Calculated properties

We ran optB88-vdW on cubic BaF2 [Fm-3m] (remark: doubtful) and found that its hole effective mass m_h* harmonically averaged over directions is 4.006 m₀.

We ran DFT-PBEsol on Li₂ZrN₂ [#164] (+0.8% equibiaxial strain in (0001)) and found that its hole effective mass m_h* harmonically averaged over directions is 0.491 m₀, its Voigt–Reuss–Hill shear modulus is 116.9 GPa, its Hill-averaged Young's modulus is 272.2 GPa, its c11 is 351.2 GPa and its c12 is 60.76 GPa.

When B1 KCl is calculated with r2SCAN+D3(BJ), the hole effective mass m_h* harmonically averaged over directions is 1.667 m₀.

When ordered AlAs₀.₅P₀.₅ [#115] is calculated with WC, the hole effective mass m_h* harmonically averaged over directions is 0.280 m₀.

We ran DFT-PBEsol on ZnSiN2 [R-3m] and found that its hole effective mass m_h* harmonically averaged over directions is 0.666 m₀, its Voigt–Reuss–Hill shear modulus is 126.9 GPa, its Hill-averaged Young's modulus is 326.1 GPa, its c11 is 547.8 GPa and its c12 is 133.6 GPa.

We ran DFT-PBE on ordered Sc₀.₅Al₀.₅N [#156] (-3% equibiaxial strain in (0001)) and found that its hole effective mass m_h* harmonically averaged over directions is 1.884 m₀, its strain-induced change in total energy is 18.36 meV per atom and its average of the two in-plane principal stresses (tension taken as positive) is -8.137 GPa.

When zinc-blende GaP [#216] is calculated with WC, the hole effective mass m_h* harmonically averaged over directions is 0.205 m₀. When GaP (F-43m) is measured, the hole mass is 0.6 m_e (weighted average).

We ran mBJ on alpha-quartz SiO2 [P3121] (+2% biaxial strain in the (0001) plane) (remark: doubtful) and found that its hole effective mass m_h* harmonically averaged over directions is 4.133 m₀.

When ordered CdS₀.₅Se₀.₅ [#115] is calculated with RPBE, the hole effective mass m_h* harmonically averaged over directions is 0.255 m₀.

We ran DFT-PBEsol on Ba₂PI [#166] and found that its hole effective mass m_h* harmonically averaged over directions is 1.230 m₀, its Voigt–Reuss–Hill shear modulus is 15.28 GPa, its Hill-averaged Young's modulus is 38.92 GPa, its c11 is 51.83 GPa and its c12 is 16.74 GPa.

We ran DFT-PBE on alpha-Li₃Sb and found that its hole effective mass m_h* harmonically averaged over directions is 0.433 m₀.

We ran DFT-PBEsol on Cs₂GeCl₆ [#225] (remark: doubtful) and found that its hole effective mass m_h* harmonically averaged over directions is 1.889 m₀.